[r2SCAN+rVV10 with independent particles and HSE06's gap, where absorption reaches 1 per μm] NaPa₃O₈ (space group No. 12), gap: HSE06, wavelength: 589, thickness: 500 (remark: by direct transitions alone, 0.14 eV above the indirect gap): optical absorption edge taken at α = 1 μm⁻¹ = 4.84 eV
[r2SCAN with independent particles and r2SCAN's gap, where absorption reaches 1 per μm] Ca₃Zn₂As₂H₄ (space group No. 139) (remark: by direct transitions alone, 1.04 eV above the indirect gap): optical absorption edge taken at α = 1 μm⁻¹ = 2.02 eV
[r2SCAN with independent particles and HSE06's gap, where absorption reaches 1 per μm] KNbMoO₆ (space group No. 1) (remark: by direct transitions alone, 0.52 eV above the indirect gap): optical absorption edge taken at α = 1 μm⁻¹ = 3.89 eV
[r2SCAN+rVV10 with independent particles and HSE06's gap, where absorption reaches 1 per μm] Cs₃AgAuI₅ (space group No. 9), gap: HSE06, wavelength: 1550, thickness: 500 (remark: by direct transitions alone, 0.21 eV above the indirect gap): optical absorption edge taken at α = 1 μm⁻¹ = 3.24 eV